Compound; Symmetry; Method; Bismuth phonon band centre [1/cm]; Antimony phonon band centre [1/cm]; Selenium phonon band centre [1/cm]
trigonal Bi2SbSe3; P-3m1; r2SCAN+rVV10; 72; 108; 120